Simulation summary

1. In3AgRh2Y3 in P-62m: r²SCAN real part of the dielectric function at 633 nm -0.40, optical dielectric constant (imaginary part, 633 nm) 18
2. NbZrSi2 in Pmc21: r²SCAN real part of the dielectric function at 633 nm 1.4, optical dielectric constant (imaginary part, 633 nm) 19
3. Al3Ga2Ti3 in Pmmm: r²SCAN real part of the dielectric function at 633 nm 2.5, optical dielectric constant (imaginary part, 633 nm) 21
4. Ru4InSb12 in Im-3: r²SCAN real part of the dielectric function at 633 nm 19, optical dielectric constant (imaginary part, 633 nm) 17
5. SnP2 in Pa-3: r²SCAN real part of the dielectric function at 633 nm 20, optical dielectric constant (imaginary part, 633 nm) 17
6. Sr2Ga7Ge in P-4m2: r²SCAN real part of the dielectric function at 633 nm 2.2, optical dielectric constant (imaginary part, 633 nm) 25
7. SnPbFr in P4/nmm: r²SCAN real part of the dielectric function at 633 nm 5.5, optical dielectric constant (imaginary part, 633 nm) 6.7
8. InPt8Sr3 in R3m: r²SCAN real part of the dielectric function at 633 nm -2.3, optical dielectric constant (imaginary part, 633 nm) 23
9. Sn2Au2Sr in P21/m: r²SCAN real part of the dielectric function at 633 nm -6.6, optical dielectric constant (imaginary part, 633 nm) 12
10. RuSc3Si3 in Pnma: r²SCAN real part of the dielectric function at 633 nm 3.7, optical dielectric constant (imaginary part, 633 nm) 19
11. RuNi3Y4 in P4/mmm: r²SCAN real part of the dielectric function at 633 nm -2.7, optical dielectric constant (imaginary part, 633 nm) 12
12. SnCu2Y2 in Immm: r²SCAN real part of the dielectric function at 633 nm -6.1, optical dielectric constant (imaginary part, 633 nm) 15